Simulation summary

r2SCAN gives hexagonal CaZrSe2 (space group P6_3/mmc) a density of 5.30 g/cm³, an energy above competing phases of 177 meV/atom and a cohesive energy of 4.97 eV/atom.
r2SCAN gives tetragonal VFe3N (space group P4/mmm) a density of 7.07 g/cm³, an energy above competing phases of 134 meV/atom, a cohesive energy of 5.10 eV/atom and a states at Fermi level of 0.59 per eV per atom.